First-principles data

Cs₂Pt₃S₄ in Fmmm, neutral platinum-on-sulfur antisite defect, 36-atom supercell, elemental reference states
functional: PBEsol
formation energy E_f: 3.14 eV